When a Ni interstitial in hexagonal GaN (neutral, averaged over directions) is calculated with PBEsol (partly with r2SCAN force constants) + T-matrix and Boltzmann transport (remark: the same calculation in r2SCAN missed its lab check; rough, as an atom is too loosely held to be harmonic), the critical defect concentration for a 10% drop in κL at 300 K is 3.5e+18 cm⁻³ and the critical defect concentration for a 50% drop in κL at 300 K is 4.2e+19 cm⁻³.

When an H atom (neighbours In at 1.85 Å (which has 5 O), In at 1.95 Å (5 O); nearest O at 2.49 and 2.63 Å; H at 2.08 Å) at an O vacancy holding two H (charge 0; as two H on metals; the missing O was bonded to 3 In and 1 Ga; nearest metals Ga at 2.1 Å, In at 2.2 Å, In at 2.2 Å, In at 2.3 Å and In at 3.6 Å) in amorphous In-Ga oxide (In:Ga = 3:1) is calculated with HSE06 on r2SCAN geometries (remark: such values missed their lab check, which had only other elements; a learned potential made the glass), the ²H QCC (C_Q) is 0.073 MHz and the ηQ is 0.03.